Relaxed structures from a DFT study of the reaction H* + H* → H2(g) (recombinative desorption) at two bonded surface atoms (In-H and N-H) on otherwise clean InN(11-20)

They can include metastable forms and reference structures, such as a clean host or a free molecule. Learned potentials proposed many of the starting structures, and made any amorphous part.

A slab (H18In40N40), relaxed in r2SCAN+rVV10 with the first 32 atoms held:
98
Lattice="12.2549 0 0 0 11.4112 0 0 0 22.5" pbc="T T F"
H 4.277 2.294 6
H 10.405 2.294 6
H 1.85 5.147 6
H 7.978 5.147 6
H 4.277 8 6
H 10.405 8 6
H 1.85 10.852 6
H 7.978 10.852 6
H 1.5 2.487 6.607
H 7.627 2.487 6.607
H 4.628 5.34 6.607
H 10.755 5.34 6.607
H 1.5 8.193 6.607
H 7.627 8.193 6.607
H 4.628 11.046 6.607
H 10.755 11.046 6.607
In 1.021 0 7.436
In 7.149 0 7.436
N 1.021 2.165 7.436
N 7.149 2.165 7.436
In 5.106 2.853 7.436
In 11.234 2.853 7.436
N 5.106 5.018 7.436
N 11.234 5.018 7.436
In 1.021 5.706 7.436
In 7.149 5.706 7.436
N 1.021 7.87 7.436
N 7.149 7.87 7.436
In 5.106 8.558 7.436
In 11.234 8.558 7.436
N 5.106 10.723 7.436
N 11.234 10.723 7.436
In 4.054 0.038 9.191
In 10.182 0.038 9.193
N 4.11 2.201 9.228
N 10.239 2.201 9.23
In 2.069 2.894 9.194
In 8.198 2.899 9.196
N 2.018 5.056 9.233
N 8.127 5.061 9.248
In 4.062 5.744 9.197
In 10.173 5.74 9.194
N 4.11 7.905 9.229
N 10.24 7.903 9.227
In 2.068 8.595 9.195
In 8.199 8.593 9.192
N 2.015 10.759 9.23
N 8.144 10.757 9.225
In 0.998 0.048 10.973
In 7.14 0.042 10.975
N 1.046 2.216 10.967
N 7.182 2.21 10.972
In 5.137 2.889 10.965
In 11.25 2.896 10.978
N 5.091 5.055 10.973
N 11.204 5.063 10.965
In 0.995 5.752 10.976
In 7.14 5.756 11.035
N 1.038 7.918 10.965
N 7.167 7.918 10.95
In 5.129 8.612 10.967
In 11.243 8.6 10.978
N 5.084 10.779 10.961
N 11.21 10.769 10.962
In 4.077 5.775 12.733
N 4.076 7.916 12.743
N 8.176 10.727 12.741
In 4.064 0.034 12.779
In 10.192 0.031 12.781
N 4.089 2.208 12.754
N 10.223 2.192 12.763
In 2.057 2.9 12.782
In 8.202 2.912 12.787
N 2.053 5.061 12.76
N 8.119 5.065 12.82
In 10.163 5.729 12.779
N 10.217 7.892 12.758
In 2.052 8.608 12.779
In 8.173 8.556 12.785
N 2.033 10.767 12.756
In 6.982 0.119 14.31
In 0.84 0.176 14.333
In 5.315 2.942 14.315
In 11.413 3.021 14.337
In 0.82 5.888 14.305
In 5.308 8.715 14.303
In 11.404 8.727 14.33
N 7.202 2.162 14.53
N 5.146 5.047 14.475
N 11.191 5.059 14.529
N 1.06 7.921 14.545
N 7.161 7.873 14.504
N 5.061 10.759 14.534
N 11.196 10.768 14.543
N 1.069 2.216 14.55
In 7.28 5.79 14.731
H 4.633 5.309 15.319
H 7.881 5.074 16.178
